GaAs, Au-on-Ga substitution (Au_Ga), charge state -2
functional: hybrid DFT (HSE06)
remark: from a small supercell, whose images affect the defect strongly
distance from Au to As (the 4 nearest As): 2.49 Å
stretching force constant between Au and As (the 4 nearest As): 5.3 eV/Å²